First-principles data

Crystal  Space group  Theory  Remark  Elastic constant C11 [GPa]  Elastic constant C12 [GPa]  Elastic constant C44 [GPa]
Al₂LaCu  F4̄3m, cubic  DFT-PBEsol  doubtful: the cell is unstable against strain in DFT  108.5  57.11  -18.41